Formula, Space group, Functional, Volume per atom [Å^3/atom]
B8Nb3Sc, P6/mmm, r²SCAN, 9.4